DFT results

[r2SCAN+rVV10] Si(110):H (one H atop each top-layer Si atom) at an added H coverage of 4.8 per nm², removal of one surface atom as SiH3(g), 1.25 nm² surface cell (remark: not checked against measurements; a rebuilt layer, which a real surface needn't reach; an upper bound): removal energy at the easiest site found, with any ligands taken from the surface = 2.75 eV